Cu_6/α-Al₂O₃(0001) (clean surface), unreacted adsorbed state by HSE06+D3(BJ)//r²SCAN+rVV10 (remark: the same calculation in r2SCAN+rVV10 missed its lab check; the flat form isn't level) => energy of the heaped or upright form less the flat-lying form 0.25 eV
4-atom Cu cluster on the bare MgO(100) surface, unreacted adsorbed state by HSE06+D3(BJ)//r²SCAN+rVV10 (remark: the same calculation in r2SCAN+rVV10 missed its lab check; the flat form isn't level) => energy of the heaped or upright form less the flat-lying form -0.01 eV
a 6-atom Ru cluster on bare θ-TaN(0001), ending in Ta, unreacted with the surface by RPBE (remark: the same calculation in r2SCAN+rVV10 missed its lab check) => energy of the heaped or upright form less the flat-lying form 3.23 eV
cluster of 6 In atoms on freestanding single-layer MoS₂ with one S vacancy per 16 top-layer S sites, unreacted adsorbed state by rev-vdW-DF2 (remark: the same calculation in r2SCAN+rVV10 missed its lab check; a larger cell may hold a lower, longer shape; the flat form isn't level) => energy of the heaped or upright form less the flat-lying form 0.11 eV